According to r²SCAN, cubic K2ThTeO6 (Fm-3m, cubic) (calculated at 300 K) has a phonon frequency at which cumulative κ_lat reaches 50% of the total of 84 1/cm and a phonon frequency at which cumulative κ_lat reaches 90% of the total of 168 1/cm. At the HSE06 + spin-orbit coupling level, mobile holes (h⁺) in monoclinic AuBS2 (C2/c, monoclinic) shows a thermopower S with 1e+18 carriers/cm³ at 300 K of 511 uV/K, a thermopower S with 1e+19 carriers/cm³ at 300 K of 315 uV/K, a thermopower S with 1e+20 carriers/cm³ at 300 K of 139 uV/K and a thermopower S with 1e+21 carriers/cm³ at 300 K of 34 uV/K. At the r²SCAN level, rhombohedral Ca2ZrSnO6 (R3, rhombohedral) (calculated at 300 K) shows a cubic-to-harmonic force ratio in percent at classical thermal displacements of 15, a percentage share of four-phonon interactions in the scattering of heat-conducting phonons of 5 and a percentage of κ_lat carried by phonon coherences of 6. According to HSE06 + spin-orbit coupling, holes in Ge7Si9 (Pm) has a thermopower S with 1e+18 carriers/cm³ at 900 K of 555 uV/K, a thermopower S with 1e+19 carriers/cm³ at 900 K of 412 uV/K, a thermopower S with 1e+20 carriers/cm³ at 900 K of 226 uV/K and a thermopower S with 1e+21 carriers/cm³ at 900 K of 78 uV/K. According to r²SCAN, triclinic Y3AuO6 (P-1, triclinic) has an Y RMS displacement per axis at 0 K of 0.036 Å, an Au RMS displacement per axis at 0 K of 0.027 Å and an O RMS displacement per axis at 0 K of 0.055 Å. According to r²SCAN, V2WO8 (Cm) (remark: signs depend on the cell's orientation) has a frequency-doubling coefficient d32 of 5.08 pm/V, a frequency-doubling coefficient d31 of 4.96 pm/V, a frequency-doubling coefficient d11 of -4.83 pm/V, a frequency-doubling coefficient d33 of 2.69 pm/V, a frequency-doubling coefficient d12 of 1.25 pm/V and a frequency-doubling coefficient d13 of 0.04 pm/V. According to HSE06 + spin-orbit coupling, SrMg3Si2 (C2/m) has an undoped electrical conductivity over relaxation time at 300 K of 140 ×10¹⁸ per Ω m s, an undoped electrical conductivity over relaxation time at 600 K of 130 ×10¹⁸ per Ω m s and an undoped electrical conductivity over relaxation time at 900 K of 130 ×10¹⁸ per Ω m s. At the HSE06 + spin-orbit coupling level, electrons in Zn2SiO4 (I-42m) shows a thermopower S with 1e+18 carriers/cm³ at 300 K of -369 uV/K, a thermopower S with 1e+19 carriers/cm³ at 300 K of -182 uV/K and a thermopower S with 1e+20 carriers/cm³ at 300 K of -53 uV/K. At the r²SCAN level, monoclinic ThB2O5 (C2/c, monoclinic) shows an rms vibrational amplitude of O in the a direction at 298 K of 0.102 Å, an rms displacement u_rms of O along [010] at T = 298 K of 0.125 Å and a square root of the c-axis mean-square displacement (MSD) of O at 298 K of 0.116 Å. According to r2SCAN+rVV10, orthorhombic BaSnS3 (Pnma, orthorhombic) (calculated at 300 K) has a phonon thermal conductivity along the a axis of 2.1 W m⁻¹ K⁻¹, a LTC along the b-axis of 3.9 W m⁻¹ K⁻¹ and a κ_L along c of 2.3 W m⁻¹ K⁻¹. At the r²SCAN level, triclinic AgCu3In4Te8 (P1, triclinic) shows a (∂E_g/∂T)_V at 300 K of -0.10 meV/K, a band gap ZPR at fixed lattice parameters of -15 meV and a fixed-lattice el-ph ΔE_g(300 K) including ZPR of -40 meV. According to r²SCAN, In4AsP3 (P-43m) has a (∂E_g/∂T)_V at 300 K of -0.23 meV/K, a band gap ZPR at fixed lattice parameters of -39 meV and a fixed-lattice el-ph ΔE_g(300 K) including ZPR of -88 meV. At the r2SCAN + spin-orbit coupling level, mobile holes (h⁺) in monoclinic KAlP4O12 (C2/m, monoclinic) (remark: The holes are so heavy that they may hop rather than move in bands, which the calculation assumes) shows a thermopower S with 1e+18 carriers/cm³ at 600 K of 747 uV/K, a thermopower S with 1e+19 carriers/cm³ at 600 K of 548 uV/K, a thermopower S with 1e+20 carriers/cm³ at 600 K of 350 uV/K and a thermopower S with 1e+21 carriers/cm³ at 600 K of 151 uV/K. At the r²SCAN level, TiSnO4 (I-4m2) shows a linear strain along a (%) per 1% increase in volume of 0.26 and a relative change in cell parameter c (%) for a relative volume change of 1% of 0.48. According to r2SCAN + spin-orbit coupling, mobile holes (h⁺) in tetragonal Pt5AlP (P4/mmm, tetragonal) (remark: The undoped crystal's own electrons and holes change the coefficient by 10 μV/K or more up to 10²⁰ per cm³ at 300 K, up to 10²¹ at 600 K and up to 10²¹ at 900 K, and the second set's often at heavier doping and lower temperature too. Those values, of which some even have their sign reversed, hang on the overlap, and on giving electrons and holes the same relaxation time. r2SCAN can close a real gap. HSE06 gives these bands no gap) has a maximum power factor divided by relaxation time at 300 K of 0.55 ×10¹⁰ W/(m K² s), a maximum power factor divided by relaxation time at 600 K of 1.1 ×10¹⁰ W/(m K² s) and a maximum power factor divided by relaxation time at 900 K of 0.99 ×10¹⁰ W/(m K² s). At the r2SCAN+U level, orthorhombic Ba2Sr2Fe4O11 (Cmmm, orthorhombic) shows an rms vibrational amplitude of Ba in the a direction at 298 K of 0.069 Å, an rms displacement u_rms of Ba along [010] at T = 298 K of 0.077 Å, a square root of the c-axis mean-square displacement (MSD) of Ba at 298 K of 0.070 Å, an rms vibrational amplitude of Sr in the a direction at 298 K of 0.074 Å, an rms displacement u_rms of Sr along [010] at T = 298 K of 0.074 Å and a square root of the c-axis mean-square displacement (MSD) of Sr at 298 K of 0.074 Å.